Boltzmann equation in r2SCAN+rVV10, with Se's mass set to 32.1 predicts that Bi2OSe2 in P4/nmm (temperature: 300, mass of: Se, mass: 32.1) has a mean free path above which phonons carry half of the heat at room temperature (Boltzmann transport equation, r²SCAN, altered mass for one element) of 8.4 nm.